## Pt4Tl2Bi3I3 [Cm], sheet, 2 layers
PBE+D3(BJ) results
remark: doubtful
ionisation energy: 4.4 eV

## Ir2CoAl [#164]
PBE results
DOS within ~0.4 eV of EF: 0.848 states/eV per atom
largest on-site spin moment: 1.733 Bohr magnetons

## CoCu2 [P-3m1], (0001) surface, 12.7 Å film
WC results
remark: doubtful: it includes the strain energy of another functional's geometry
E_surf: 1.7 J/m²

## Si3C [R3m], (11-20) surface, 9.9 Å film
r2SCAN results
E_surf: 0.9 J/m²